Calculated properties

1. Co0.68Si0.2B0.12 metallic glass: r2SCAN (remark: a learned potential made the glass; some cells are partly ordered) harmonic heat capacity at 500 K 0.501 kJ/(kg K), harmonic heat capacity at 600 K 0.509 kJ/(kg K)
2. a-In0.37Hf0.25Ga0.2Zn0.18O1.535: r2SCAN+rVV10 (remark: a learned potential made the glass) average Born effective charge of Ga 3.01 e, average Born effective charge of Hf 4.86 e, average Born effective charge of In 3.29 e, average Born effective charge of O -2.23 e, average Born effective charge of Zn 2.17 e
3. a-SiOxNy (O:N = 77:23): r2SCAN+rVV10 (remark: a learned potential made the glass; the cells have voids) harmonic heat capacity at 100 K 0.226 kJ/(kg K), harmonic heat capacity at 150 K 0.378 kJ/(kg K), harmonic heat capacity at 200 K 0.510 kJ/(kg K), harmonic heat capacity at 250 K 0.623 kJ/(kg K), harmonic heat capacity at 300 K 0.719 kJ/(kg K), harmonic heat capacity at 400 K 0.866 kJ/(kg K)
4. Ti0.65Zr0.35 metallic glass: r2SCAN (remark: a learned potential made the glass) mass density 5.386 g/cc, average atomic coordination 11.96, average bond length 2.995 Å, formation energy relative to the pure elements 0.132 eV atom⁻¹